According to r2SCAN+U, O13 Si4 V4 (P-1) has an electrons per atom (filled shells, V 3d) of 3.3, a band centre from the valence band top (filled shells, V 3d) of -2.17 eV, an electrons per atom (filled shells, Si 3p) of 0.9, a band centre from the valence band top (filled shells, Si 3p) of -7.32 eV, an electrons per atom (filled shells, O 2p) of 5.1 and a band centre from the valence band top (filled shells, O 2p) of -5.66 eV.
According to r2SCAN+rVV10, C$_{16}$H$_{12}$O$_{11}$U (P-1) has an electrons per atom (filled shells, U 6d) of 1.7, a band centre from the valence band top (filled shells, U 6d) of -3.69 eV, an electrons per atom (filled shells, U 5f) of 2.6, a band centre from the valence band top (filled shells, U 5f) of -1.80 eV, an electrons per atom (filled shells, H 1s) of 0.6 and a band centre from the valence band top (filled shells, H 1s) of -5.66 eV.
According to DFT-r2SCAN, Mg1 Pt6 Sc5 (Immm) has an electrons per atom (filled shells, Sc 3d) of 1.8, a band centre from the Fermi level (filled shells, Sc 3d) of -3.10 eV, an electrons per atom (filled shells, Pt 5d) of 9.1 and a band centre from the Fermi level (filled shells, Pt 5d) of -3.73 eV.
According to DFT-r2SCAN, Ba2 Hf1 La1 O6 (C2/m) has an electrons per atom (filled shells, Ba 5p) of 5.9, a band centre from the Fermi level (filled shells, Ba 5p) of -10.63 eV, an electrons per atom (filled shells, La 5d) of 1.3, a band centre from the Fermi level (filled shells, La 5d) of -2.05 eV, an electrons per atom (filled shells, La 4f) of 0.3 and a band centre from the Fermi level (filled shells, La 4f) of -1.07 eV.